## clean Cu(111) vs. amorphous SiO2 with 4.1 OH/nm², initial uptake of tetrakis(tert-butoxo)hafnium after the inhibitor trimethoxy(propyl)silane (100 Pa; a full layer wherever it stays), at 10 Pa precursor
transition-state theory on optB88-vdW//r²SCAN+rVV10 (no better than guessing on published processes) results
remark: r2SCAN+rVV10 missed its lab check on sticking probabilities; first steps on ideal surfaces, not a film's selectivity; one patch of a glass that a learned potential made; the limits are for a further step that takes 1 s or no time; the slab has a lower form; this approach missed its lab check on selectivity
lower bound on the uptake rate on Cu(111) relative to that on SiO2 at 250 °C, as log10: 43.1
lower bound on the uptake rate on Cu(111) relative to that on SiO2 at 350 °C, as log10: 35.0
upper bound of log_10(r_Cu(111)/r_SiO2), r = uptake rate, at 250 °C: 46.1
upper bound of log_10(r_Cu(111)/r_SiO2), r = uptake rate, at 350 °C: 39.4